| Compound | Case | Theory | Remark | Segregation energy relative to the film center (negative = favorable) [eV per Al] |
|---|---|---|---|---|
| slab model of the tetragonal ZrO2 (101) surface (P42/nmc, free-standing, 6 cation layers) | 1 Al replacing Zr plus 1 F replacing O per 45 Å² cell, dopants in the surface cation layer, no adsorbates, indices w.r.t. the 3.6 × 3.6 × 5.2 Å cell | r²SCAN on r²SCAN+rVV10 geometries | the same calculation in r2SCAN+rVV10 missed its lab check | -0.996 |